fluorinated monoclinic ZrO2(-111), with 18.0 F per nm², reaction Zr(OiPr)* + 3 F* → Zr vacancy + ZrF3(OiPr)(g) at a top Zr atom (originally bonded to 6 F; already out on the surface, 6.4 Å from its lattice site), in a rebuilt form of the surface, 1.33 nm² cell by HSE06-D3(BJ)//r2SCAN+rVV10 (remark: not checked against measurements; includes a rearrangement of the surface; the surface has many rebuilt forms, and lower ones may exist; the surface is metastable, as it has a lower form) => desorption energy of the volatile etch product 2.54 eV